Task: estimate the DFT (PBEsol) result for v(F)^0 in rutile nickel fluoride (P42/mnm) (supercell of 24 atoms, under nickel-rich conditions).
Answer: formation energy 1.78 eV

Task: estimate the DFT (PBEsol) result for v(Si)^0 (site 2 of 2) in ordered Ge0.5Si2.5N4 (I-4) (pure-element reservoirs, 28-atom supercell).
Answer: formation energy 10.47 eV